amorphous ternary oxide containing gallium and zinc in a mole ratio of 2 to 1, mean spectrum of 64 random O atoms, pristine, broadened by 1 eV, energies aligned to the experimental peak of ZnO / r²SCAN with a full core hole (remark: such values missed their lab check; a learned potential made the glass) / O K-edge absorption threshold (taken at a cross-section of 0.25 Mb) 532.66 eV / O K-edge XAS centroid (528–548 eV) 538.77 eV / energy of the sole O K-edge XANES peak 534.8 eV
amorphous ternary oxide containing gallium and zinc in a mole ratio of 5 to 1, O atom (neighbours Ga at 1.89 Å (which has 5 O), Ga at 1.90 Å (5 O), Zn at 1.90 Å (5 O)), pristine structure from quench run 2, 1 eV line broadening, absolute energy scale set by the measured peak of ZnO / r²SCAN with a full core hole (remark: such values missed their lab check; a learned potential made the glass) / O K-edge absorption threshold (taken at a cross-section of 0.25 Mb) 532.13 eV / O K-edge XAS centroid (528–548 eV) 539.24 eV / energy of the 1st of 4 peaks in the oxygen K-edge X-ray absorption spectrum 534.3 eV / E_peak (O K-edge XAS, 2nd of 4 peaks) 537.1 eV / O K-edge absorption peak energy (3rd of 4 peaks) 541.3 eV / energy of the 4th of 4 peaks in the oxygen K-edge X-ray absorption spectrum 545.4 eV
amorphous In-Ga-Zn-O (In:Ga:Zn = 2:3:1), O atom (neighbours Ga at 1.90 Å (which has 6 O), Ga at 1.93 Å (5 O), In at 2.10 Å (6 O)), pristine structure from quench run 2, 1 eV line broadening, absolute energy scale set by the measured peak of ZnO / r²SCAN with a full core hole (remark: such values missed their lab check; a learned potential made the glass) / O K-edge absorption threshold (taken at a cross-section of 0.25 Mb) 531.56 eV / O K-edge XAS centroid (528–548 eV) 538.90 eV / energy of the 1st of 4 peaks in the oxygen K-edge X-ray absorption spectrum 534.8 eV / E_peak (O K-edge XAS, 2nd of 4 peaks) 538.3 eV / O K-edge absorption peak energy (3rd of 4 peaks) 540.3 eV / energy of the 4th of 4 peaks in the oxygen K-edge X-ray absorption spectrum 542.1 eV
amorphous In-Zn oxide (In:Zn = 1:5), O atom (neighbours Zn at 1.88 Å (which has 4 O), Zn at 1.98 Å (4 O), Zn at 2.12 Å (4 O), In at 2.30 Å (6 O)), defect-free, quenched sample 3, 1 eV broadening, energy scale calibrated to ZnO's measured peak / r²SCAN with a full core hole (remark: such values missed their lab check; a learned potential made the glass) / O K-edge absorption threshold (taken at a cross-section of 0.25 Mb) 531.48 eV / O K-edge XAS centroid (528–548 eV) 538.61 eV / energy of the 1st of 4 peaks in the oxygen K-edge X-ray absorption spectrum 534.1 eV / E_peak (O K-edge XAS, 2nd of 4 peaks) 536.9 eV / O K-edge absorption peak energy (3rd of 4 peaks) 541.0 eV / energy of the 4th of 4 peaks in the oxygen K-edge X-ray absorption spectrum 544.9 eV
Ga2O3 in the amorphous state, O atom (neighbours Ga at 1.88 Å (which has 4 O), Ga at 1.90 Å (4 O), Ga at 1.94 Å (4 O); 2.56 Å from the defect) at an O vacancy (charge 0; the missing O was bonded to 3 Ga; nearest metals Ga at 1.4 Å, Ga at 1.8 Å, Ga at 2.2 Å, Ga at 2.8 Å and Ga at 3.0 Å), broadening = 1 eV, energy calibrated to expt. ZnO peak / r²SCAN with half a core hole (remark: such values missed their lab check; a learned potential made the glass) / O K-edge absorption threshold (taken at a cross-section of 0.25 Mb) 532.80 eV / O K-edge XAS centroid (528–548 eV) 539.18 eV / energy of the 1st of 3 peaks in the oxygen K-edge X-ray absorption spectrum 535.1 eV / E_peak (O K-edge XAS, 2nd of 3 peaks) 539.1 eV / O K-edge absorption peak energy (3rd of 3 peaks) 542.4 eV
reduced-density amorphous InGaZnO4 (ρ = 4.75 g cm⁻³), O atom (neighbours Zn at 1.94 Å (which has 4 O), Zn at 1.94 Å (4 O), Zn at 1.98 Å (4 O), Zn at 2.05 Å (4 O)), pristine structure from quench run 4, 1 eV line broadening, absolute energy scale set by the measured peak of ZnO / r²SCAN with half a core hole (remark: such values missed their lab check; a learned potential made the glass) / O K-edge absorption threshold (taken at a cross-section of 0.25 Mb) 531.84 eV / O K-edge XAS centroid (528–548 eV) 539.15 eV / energy of the 1st of 3 peaks in the oxygen K-edge X-ray absorption spectrum 534.2 eV / E_peak (O K-edge XAS, 2nd of 3 peaks) 538.6 eV / O K-edge absorption peak energy (3rd of 3 peaks) 545.0 eV
amorphous In-Ga-Zn-O (In:Ga:Zn = 2:1:1), O atom (neighbours Ga at 1.82 Å (which has 4 O), In at 2.25 Å (6 O), In at 2.31 Å (6 O), In at 2.39 Å (6 O); 2.19 Å from the defect) at an O vacancy (charge +2; the missing O was bonded to 2 In and 1 Ga; nearest metals In at 2.0 Å, In at 2.3 Å, Ga at 2.5 Å, In at 3.1 Å and In at 3.4 Å), broadening = 1 eV, energy calibrated to expt. ZnO peak / LAK with a full core hole on r²SCAN geometries (remark: such values missed their lab check; a learned potential made the glass; includes a lasting rearrangement of the glass) / O K-edge absorption threshold (taken at a cross-section of 0.25 Mb) 531.86 eV / O K-edge XAS centroid (528–548 eV) 538.06 eV / energy of the 1st of 3 peaks in the oxygen K-edge X-ray absorption spectrum 533.6 eV / E_peak (O K-edge XAS, 2nd of 3 peaks) 538.4 eV / O K-edge absorption peak energy (3rd of 3 peaks) 541.4 eV
amorphous In-Ga oxide (In:Ga = 2:1), O atom (neighbours In at 2.07 Å (which has 5 O), In at 2.11 Å (7 O), In at 2.27 Å (7 O), In at 2.42 Å (6 O)), defect-free, quenched sample 5, 1 eV broadening, energy scale calibrated to ZnO's measured peak / r²SCAN with a full core hole (remark: such values missed their lab check; a learned potential made the glass) / O K-edge absorption threshold (taken at a cross-section of 0.25 Mb) 531.22 eV / O K-edge XAS centroid (528–548 eV) 538.57 eV / energy of the 1st of 4 peaks in the oxygen K-edge X-ray absorption spectrum 533.1 eV / E_peak (O K-edge XAS, 2nd of 4 peaks) 536.7 eV / O K-edge absorption peak energy (3rd of 4 peaks) 538.5 eV / energy of the 4th of 4 peaks in the oxygen K-edge X-ray absorption spectrum 544.6 eV
amorphous In-Ga-Zn-O (In:Ga:Zn = 4:1:1), O atom (neighbours Zn at 1.90 Å (which has 4 O), Zn at 1.94 Å (4 O), In at 2.07 Å (5 O)), pristine structure from quench run 6, 1 eV line broadening, absolute energy scale set by the measured peak of ZnO / r²SCAN with a full core hole (remark: such values missed their lab check; a learned potential made the glass) / O K-edge absorption threshold (taken at a cross-section of 0.25 Mb) 531.35 eV / O K-edge XAS centroid (528–548 eV) 538.57 eV / energy of the 1st of 3 peaks in the oxygen K-edge X-ray absorption spectrum 534.3 eV / E_peak (O K-edge XAS, 2nd of 3 peaks) 537.2 eV / O K-edge absorption peak energy (3rd of 3 peaks) 544.8 eV
amorphous ternary oxide containing gallium and zinc in a mole ratio of 1 to 5, O atom (neighbours Ga at 1.88 Å (which has 4 O), Zn at 1.99 Å (4 O), Zn at 2.00 Å (4 O), Zn at 2.08 Å (5 O)), pristine structure from quench run 5, 1 eV line broadening, absolute energy scale set by the measured peak of ZnO / r²SCAN with a full core hole (remark: such values missed their lab check; a learned potential made the glass) / O K-edge absorption threshold (taken at a cross-section of 0.25 Mb) 532.74 eV / O K-edge XAS centroid (528–548 eV) 538.71 eV / energy of the 1st of 3 peaks in the oxygen K-edge X-ray absorption spectrum 535.2 eV / E_peak (O K-edge XAS, 2nd of 3 peaks) 537.6 eV / O K-edge absorption peak energy (3rd of 3 peaks) 543.9 eV
amorphous ternary oxide containing indium and zinc in a mole ratio of 1 to 2, O atom (neighbours Zn at 1.94 Å (which has 4 O), Zn at 1.95 Å (4 O), Zn at 2.06 Å (4 O), In at 2.07 Å (5 O)), pristine structure from quench run 6, 1 eV line broadening, absolute energy scale set by the measured peak of ZnO / LAK with a full core hole on r²SCAN geometries (remark: such values missed their lab check; a learned potential made the glass) / O K-edge absorption threshold (taken at a cross-section of 0.25 Mb) 532.00 eV / O K-edge XAS centroid (528–548 eV) 538.61 eV / energy of the 1st of 3 peaks in the oxygen K-edge X-ray absorption spectrum 534.3 eV / E_peak (O K-edge XAS, 2nd of 3 peaks) 537.6 eV / O K-edge absorption peak energy (3rd of 3 peaks) 543.9 eV
amorphous In-Zn oxide (In:Zn = 1:3), O atom (neighbours Zn at 1.93 Å (which has 4 O), In at 2.07 Å (6 O), In at 2.12 Å (6 O)), defect-free, quenched sample 5, 1 eV broadening, energy scale calibrated to ZnO's measured peak / r²SCAN with half a core hole (remark: such values missed their lab check; a learned potential made the glass) / O K-edge absorption threshold (taken at a cross-section of 0.25 Mb) 531.23 eV / O K-edge XAS centroid (528–548 eV) 538.27 eV / energy of the 1st of 4 peaks in the oxygen K-edge X-ray absorption spectrum 533.6 eV / E_peak (O K-edge XAS, 2nd of 4 peaks) 536.8 eV / O K-edge absorption peak energy (3rd of 4 peaks) 539.2 eV / energy of the 4th of 4 peaks in the oxygen K-edge X-ray absorption spectrum 544.6 eV
amorphous ternary oxide containing indium and gallium in a mole ratio of 1 to 2, O atom (neighbours Ga at 1.89 Å (which has 6 O), In at 2.06 Å (5 O), In at 2.11 Å (5 O)), pristine structure from quench run 3, 1 eV line broadening, absolute energy scale set by the measured peak of ZnO / r²SCAN with a full core hole (remark: such values missed their lab check; a learned potential made the glass) / O K-edge absorption threshold (taken at a cross-section of 0.25 Mb) 531.78 eV / O K-edge XAS centroid (528–548 eV) 538.77 eV / energy of the 1st of 3 peaks in the oxygen K-edge X-ray absorption spectrum 533.4 eV / E_peak (O K-edge XAS, 2nd of 3 peaks) 537.3 eV / O K-edge absorption peak energy (3rd of 3 peaks) 539.7 eV
amorphous In-Ga-Zn-O (In:Ga:Zn = 3:1:1), O atom (neighbours In at 2.06 Å (which has 5 O), In at 2.12 Å (6 O), In at 2.17 Å (7 O)), pristine structure from quench run 7, 1 eV line broadening, absolute energy scale set by the measured peak of ZnO / r²SCAN with half a core hole (remark: such values missed their lab check; a learned potential made the glass) / O K-edge absorption threshold (taken at a cross-section of 0.25 Mb) 531.31 eV / O K-edge XAS centroid (528–548 eV) 538.45 eV / energy of the 1st of 2 peaks in the oxygen K-edge X-ray absorption spectrum 533.2 eV / E_peak (O K-edge XAS, 2nd of 2 peaks) 538.5 eV
amorphous In-Ga-Zn-O (In:Ga:Zn = 1:3:6), O atom (neighbours Zn at 2.04 Å (which has 4 O), Ga at 2.07 Å (5 O), In at 2.17 Å (5 O), In at 2.24 Å (6 O)), pristine structure from quench run 6, 1 eV line broadening, absolute energy scale set by the measured peak of ZnO / LAK with a full core hole on r²SCAN geometries (remark: such values missed their lab check; a learned potential made the glass) / O K-edge absorption threshold (taken at a cross-section of 0.25 Mb) 531.82 eV / O K-edge XAS centroid (528–548 eV) 538.10 eV / energy of the 1st of 3 peaks in the oxygen K-edge X-ray absorption spectrum 534.1 eV / E_peak (O K-edge XAS, 2nd of 3 peaks) 537.3 eV / O K-edge absorption peak energy (3rd of 3 peaks) 543.5 eV
amorphous In-Ga-Zn oxide (In:Ga:Zn = 1:1:4), mean spectrum of 8 random O atoms, defect-free, quenched sample 6, 1 eV broadening, energy scale calibrated to ZnO's measured peak / r²SCAN with half a core hole (remark: such values missed their lab check; a learned potential made the glass) / O K-edge absorption threshold (taken at a cross-section of 0.25 Mb) 532.08 eV / O K-edge XAS centroid (528–548 eV) 538.95 eV / energy of the sole O K-edge XANES peak 535.9 eV
amorphous ternary oxide containing indium and gallium in a mole ratio of 1 to 5, O atom (neighbours Ga at 1.80 Å (which has 4 O), Ga at 1.90 Å (5 O), In at 2.18 Å (6 O)), pristine structure from quench run 4, 1 eV line broadening, absolute energy scale set by the measured peak of ZnO / r²SCAN with half a core hole (remark: such values missed their lab check; a learned potential made the glass) / O K-edge absorption threshold (taken at a cross-section of 0.25 Mb) 532.97 eV / O K-edge XAS centroid (528–548 eV) 539.07 eV / energy of the 1st of 2 peaks in the oxygen K-edge X-ray absorption spectrum 535.5 eV / E_peak (O K-edge XAS, 2nd of 2 peaks) 542.0 eV
amorphous In-Ga-Zn-O (In:Ga:Zn = 3:2:1), O atom (neighbours Ga at 1.93 Å (which has 4 O), Zn at 1.97 Å (4 O), Ga at 2.00 Å (4 O), In at 2.21 Å (5 O); 2.47 Å from the defect) at an O vacancy (charge +2; the missing O was bonded to 2 In, 1 Ga and 1 Zn; nearest metals Ga at 2.0 Å, In at 2.1 Å, Zn at 2.2 Å, In at 2.2 Å and In at 3.4 Å), broadening = 1 eV, energy calibrated to expt. ZnO peak / r²SCAN with half a core hole (remark: such values missed their lab check; a learned potential made the glass) / O K-edge absorption threshold (taken at a cross-section of 0.25 Mb) 532.88 eV / O K-edge XAS centroid (528–548 eV) 538.78 eV / energy of the sole O K-edge XANES peak 536.3 eV
amorphous Ga-Zn oxide (Ga:Zn = 1:2), O atom (neighbours Zn at 1.89 Å (which has 4 O), Zn at 1.92 Å (4 O), Zn at 2.00 Å (4 O), Zn at 2.13 Å (3 O); 3.31 Å from the defect) at an O vacancy (charge 0; the missing O was bonded to 1 Ga and 2 Zn; nearest metals Zn at 1.6 Å, Zn at 1.6 Å, Ga at 1.6 Å, Zn at 3.3 Å and Zn at 3.4 Å), 1 eV broadening, energy scale calibrated to ZnO's measured peak / r²SCAN with a full core hole (remark: such values missed their lab check; a learned potential made the glass) / O K-edge absorption threshold (taken at a cross-section of 0.25 Mb) 531.96 eV / O K-edge XAS centroid (528–548 eV) 538.74 eV / energy of the 1st of 3 peaks in the oxygen K-edge X-ray absorption spectrum 535.2 eV / E_peak (O K-edge XAS, 2nd of 3 peaks) 540.4 eV / O K-edge absorption peak energy (3rd of 3 peaks) 546.3 eV
amorphous ternary oxide containing indium and zinc in a mole ratio of 5 to 1, O atom (neighbours In at 2.08 Å (which has 6 O), In at 2.22 Å (6 O), Zn at 2.25 Å (5 O), In at 2.27 Å (6 O)), pristine structure from quench run 2, 1 eV line broadening, absolute energy scale set by the measured peak of ZnO / r²SCAN with a full core hole (remark: such values missed their lab check; a learned potential made the glass) / O K-edge absorption threshold (taken at a cross-section of 0.25 Mb) 531.08 eV / O K-edge XAS centroid (528–548 eV) 538.30 eV / energy of the 1st of 5 peaks in the oxygen K-edge X-ray absorption spectrum 532.9 eV / E_peak (O K-edge XAS, 2nd of 5 peaks) 535.7 eV / O K-edge absorption peak energy (3rd of 5 peaks) 537.9 eV / energy of the 4th of 5 peaks in the oxygen K-edge X-ray absorption spectrum 540.5 eV
amorphous In-Zn oxide (In:Zn = 2:1), O atom (neighbours Zn at 1.97 Å (which has 4 O), In at 2.20 Å (5 O), In at 2.27 Å (7 O), In at 2.37 Å (6 O); 2.76 Å from the defect) at an O vacancy (charge +2; the missing O was bonded to 3 In; nearest metals In at 2.1 Å, In at 2.6 Å, In at 3.4 Å, In at 3.5 Å and In at 3.5 Å), 1 eV broadening, energy scale calibrated to ZnO's measured peak / r²SCAN with half a core hole (remark: such values missed their lab check; a learned potential made the glass) / O K-edge absorption threshold (taken at a cross-section of 0.25 Mb) 531.16 eV / O K-edge XAS centroid (528–548 eV) 537.93 eV / energy of the 1st of 3 peaks in the oxygen K-edge X-ray absorption spectrum 533.3 eV / E_peak (O K-edge XAS, 2nd of 3 peaks) 537.5 eV / O K-edge absorption peak energy (3rd of 3 peaks) 545.8 eV
amorphous In-Zn oxide (In:Zn = 1:1), O atom (neighbours Zn at 1.92 Å (which has 4 O), In at 2.16 Å (6 O), In at 2.26 Å (5 O), In at 2.28 Å (6 O)), defect-free, quenched sample 7, 1 eV broadening, energy scale calibrated to ZnO's measured peak / r²SCAN with a full core hole (remark: such values missed their lab check; a learned potential made the glass) / O K-edge absorption threshold (taken at a cross-section of 0.25 Mb) 531.70 eV / O K-edge XAS centroid (528–548 eV) 538.41 eV / energy of the 1st of 3 peaks in the oxygen K-edge X-ray absorption spectrum 533.6 eV / E_peak (O K-edge XAS, 2nd of 3 peaks) 539.9 eV / O K-edge absorption peak energy (3rd of 3 peaks) 544.9 eV
amorphous ternary oxide containing gallium and zinc in a mole ratio of 1 to 1, O atom (neighbours Ga at 1.83 Å (which has 4 O), Ga at 1.84 Å (4 O), Zn at 1.95 Å (4 O), Zn at 2.33 Å (5 O)), pristine structure from quench run 6, 1 eV line broadening, absolute energy scale set by the measured peak of ZnO / r²SCAN with a full core hole (remark: such values missed their lab check; a learned potential made the glass) / O K-edge absorption threshold (taken at a cross-section of 0.25 Mb) 533.07 eV / O K-edge XAS centroid (528–548 eV) 539.08 eV / energy of the 1st of 3 peaks in the oxygen K-edge X-ray absorption spectrum 534.8 eV / E_peak (O K-edge XAS, 2nd of 3 peaks) 537.2 eV / O K-edge absorption peak energy (3rd of 3 peaks) 542.4 eV
amorphous In-Ga-Zn-O (In:Ga:Zn = 3:1:2), mean spectrum of 56 random O atoms, pristine, broadened by 1 eV, energies aligned to the experimental peak of ZnO / r²SCAN with half a core hole (remark: such values missed their lab check; a learned potential made the glass) / O K-edge absorption threshold (taken at a cross-section of 0.25 Mb) 531.56 eV / O K-edge XAS centroid (528–548 eV) 538.66 eV / energy of the 1st of 2 peaks in the oxygen K-edge X-ray absorption spectrum 534.6 eV / E_peak (O K-edge XAS, 2nd of 2 peaks) 537.4 eV
amorphous In-Ga-Zn-O (In:Ga:Zn = 4:2:3), O atom (neighbours Zn at 2.01 Å (which has 5 O), In at 2.11 Å (5 O), In at 2.12 Å (5 O), Ga at 2.15 Å (5 O); 2.77 Å from the defect) at an O vacancy (charge +2; the missing O was bonded to 2 In and 1 Ga; nearest metals In at 2.3 Å, In at 2.3 Å, Ga at 2.4 Å, Zn at 2.6 Å and Zn at 3.4 Å), broadening = 1 eV, energy calibrated to expt. ZnO peak / r²SCAN with half a core hole (remark: such values missed their lab check; a learned potential made the glass) / O K-edge absorption threshold (taken at a cross-section of 0.25 Mb) 531.51 eV / O K-edge XAS centroid (528–548 eV) 538.77 eV / energy of the 1st of 3 peaks in the oxygen K-edge X-ray absorption spectrum 533.3 eV / E_peak (O K-edge XAS, 2nd of 3 peaks) 536.2 eV / O K-edge absorption peak energy (3rd of 3 peaks) 543.2 eV
amorphous In-Ga-Zn-O (In:Ga:Zn = 10:1:1), O atom (neighbours In at 2.00 Å (which has 5 O), In at 2.09 Å (5 O), In at 2.12 Å (6 O)), pristine structure from quench run 7, 1 eV line broadening, absolute energy scale set by the measured peak of ZnO / LAK with a full core hole on r²SCAN geometries (remark: such values missed their lab check; a learned potential made the glass) / O K-edge absorption threshold (taken at a cross-section of 0.25 Mb) 531.25 eV / O K-edge XAS centroid (528–548 eV) 538.55 eV / energy of the 1st of 4 peaks in the oxygen K-edge X-ray absorption spectrum 533.0 eV / E_peak (O K-edge XAS, 2nd of 4 peaks) 536.4 eV / O K-edge absorption peak energy (3rd of 4 peaks) 542.2 eV / energy of the 4th of 4 peaks in the oxygen K-edge X-ray absorption spectrum 544.3 eV
amorphous In-Ga oxide (In:Ga = 1:1), O atom (neighbours In at 2.06 Å (which has 5 O), In at 2.11 Å (5 O), In at 2.14 Å (6 O)), defect-free, quenched sample 8, 1 eV broadening, energy scale calibrated to ZnO's measured peak / LAK with a full core hole on r²SCAN geometries (remark: such values missed their lab check; a learned potential made the glass) / O K-edge absorption threshold (taken at a cross-section of 0.25 Mb) 531.22 eV / O K-edge XAS centroid (528–548 eV) 538.18 eV / energy of the 1st of 3 peaks in the oxygen K-edge X-ray absorption spectrum 532.8 eV / E_peak (O K-edge XAS, 2nd of 3 peaks) 536.0 eV / O K-edge absorption peak energy (3rd of 3 peaks) 538.1 eV
amorphous In-Ga-Zn oxide (In:Ga:Zn = 2:1:3), O atom (neighbours Ga at 1.89 Å (which has 4 O), Zn at 1.96 Å (4 O), Zn at 2.07 Å (4 O), In at 2.38 Å (3 O); 3.18 Å from the defect) at an O vacancy (charge 0; the missing O was bonded to 2 In and 2 Zn; nearest metals In at 1.6 Å, Zn at 1.8 Å, In at 2.3 Å, Zn at 2.5 Å and Zn at 3.4 Å), 1 eV broadening, energy scale calibrated to ZnO's measured peak / r²SCAN with half a core hole (remark: such values missed their lab check; a learned potential made the glass) / O K-edge absorption threshold (taken at a cross-section of 0.25 Mb) 531.60 eV / O K-edge XAS centroid (528–548 eV) 538.68 eV / energy of the 1st of 3 peaks in the oxygen K-edge X-ray absorption spectrum 536.2 eV / E_peak (O K-edge XAS, 2nd of 3 peaks) 539.3 eV / O K-edge absorption peak energy (3rd of 3 peaks) 546.2 eV
amorphous In-Ga-Zn-O (In:Ga:Zn = 5:1:6), mean spectrum of 8 random O atoms, pristine structure from quench run 5, 1 eV line broadening, absolute energy scale set by the measured peak of ZnO / LAK with a full core hole on r²SCAN geometries (remark: such values missed their lab check; a learned potential made the glass) / O K-edge absorption threshold (taken at a cross-section of 0.25 Mb) 531.47 eV / O K-edge XAS centroid (528–548 eV) 538.40 eV / energy of the 1st of 2 peaks in the oxygen K-edge X-ray absorption spectrum 533.9 eV / E_peak (O K-edge XAS, 2nd of 2 peaks) 537.5 eV